With ωB97M-V/SMD//B3LYP-D4 with 12 explicit outer waters and a learned potential's vibrations, we obtain for the aqueous conversion of [Hf(C3H2O4)(OH)(H2O)5]⁺ (dodecahedral, singlet, ligand bound by 2 carboxyl O) to [Hf(C3H2O4)(OH)(H2O)4]⁺ (pentagonal bipyramidal, singlet, ligand bound by 2 carboxyl O) (balanced by liquid water; ligand, in any protonation state: malonate) (remark: not checked against measurements; unsure by about 10 kJ/mol) a standard Gibbs energy change at 25 °C of 9.0 kJ/mol.
With RPBE, we obtain for cubic sodium chloride (NaCl) (Fm-3m) (in tension along [100], other stresses relaxed) (remark: past the first instability in r2SCAN) a true tensile stress (at 14.4% tensile strain) of 1.62 GPa, a true tensile stress (at 15% tensile strain) of 1.61 GPa and a true tensile stress (at 17.5% tensile strain) of 1.58 GPa.
With RPBE//rev-vdW-DF2, we obtain for surface decomposition of CH3NH2* to CH3NH* + H* on the Al termination of Ni2Al3(10-11) an activation barrier from the adsorbed reactant of 0.89 eV and an energy of the transition state relative to the gas-phase reactant of 0.09 eV.
With r²SCAN ΔSCF on r²SCAN+rVV10 geometries, we obtain for a C atom (in C6H14N; bonded to 3 H and C; C-C 1.54 Å; one of 2 alike) of the adsorbed product of the step SiH3(NiPr2) → SiH3* + NiPr2* on bare (10-10) face of AlN (coverage 1.08 per nm²) (remark: not checked against measurements; the product may have lower forms) a core-level C 1s binding-energy shift (relative to C bonded to 3 H and C in gaseous SiH3(NiPr2)) of -0.49 eV, an initial-state part of the C 1s shift (relative to C bonded to 3 H and C in gaseous SiH3(NiPr2)) of 0.60 eV and a final-state (screening) part of the C 1s shift (relative to C bonded to 3 H and C in gaseous SiH3(NiPr2)) of -1.09 eV.
With DD-PBE0 on HSE06 geometries, we obtain for an Ag-on-Ti substitution in antiferrodistortive strontium titanate (charge -2, spin 1/2, about Ci symmetry, nucleus: Ti with 6 O at 1.84 to 2.01 Å, 3.89 Å from the atom with the most spin, mean of 2 alike) (remark: not checked against measurements; some of the distortion may be the host's own) a quadrupole coupling eQVzz/h of ⁴⁷Ti of -20.1 MHz.
With PBEsol on HSE06 geometries, we obtain for a Hg-on-Ge substitution in tetragonal germanium dioxide (charge -1, spin 1/2, about D2h symmetry, nucleus: Ge with 6 O at 1.78 to 1.93 Å, 3.5 Å from the atom with the most spin, mean of 4 alike) a quadrupole coupling eQVzz/h of ⁷³Ge of 40.9 MHz and a net spin on the atom (in its Voronoi cell) of 0.000 electrons.
With rev-vdW-DF2, we obtain for the reaction ZrF4(a) + H(a) → ZrF3(a) + HF(a) on Al-terminated (110) D0₂₃-ZrAl3 (remark: this method puts whole depositions too far uphill) a reaction energy (each species adsorbed separately) of 2.61 eV.
With HSE06, we obtain for missing O atom near the interface of amorphous HfO2 with amorphous Al2O3 (0.1 Å into the amorphous Al2O3 from interface 1, at a site bonded to 1 Al + 2 Hf) (remark: one site in one model; this method missed its lab check) an effective correlation energy U (charge -1) of 0.65 eV.
Calculations on cubic aluminum arsenide (AlAs) (F-43m) (in tension along [210], other stresses relaxed) with RPBE yield a true tensile stress (at 1% tensile strain) of 0.89 GPa, a true tensile stress (at 2.5% tensile strain) of 2.23 GPa, a true tensile stress (at 5% tensile strain) of 4.39 GPa, a true tensile stress (at 7.5% tensile strain) of 6.42 GPa, a true tensile stress (at 10% tensile strain) of 8.29 GPa and a true tensile stress (at 12.5% tensile strain) of 9.93 GPa.
With rev-vdW-DF2//r²SCAN+rVV10, we obtain for NH2 on α-cristobalite SiO2(101) with 4.9 Si-H/nm² (coverage 0.61 per nm², intact) (remark: not checked against measurements; at best metastable, as a reacted form is lower in r2SCAN+rVV10) an adsorption energy (negative if bound) of -0.12 eV.
Calculations on F on N's site next to Mn on Ga's site in wurtzite GaN (P63mc) (charge +1, spin 5/2, about Cs symmetry) with PBEsol on HSE06 geometries yield a net spin on all the F atoms of 0.08 electrons, a net spin on all the Ga atoms of 0.15 electrons, a net spin on all the Mn atoms of 4.38 electrons and a net spin on all the N atoms of 0.39 electrons.
Calculations on Mg in place of one Si atom 0.7 Å below the Si/Ti-terminated TiSi(210) surface (axes b < c < a, Mg relaxes off the site) with rev-vdW-DF2 yield a height of Mg above the clean surface's top atoms of 0.91 Å, a displacement of Mg from the lattice site of 1.59 Å, a distance from Mg to the nearest Si of 2.62 Å, a distance from Mg to the nearest Ti of 2.86 Å, a Bader charge of Mg of 0.83 e and a largest displacement of a host atom of 0.08 Å.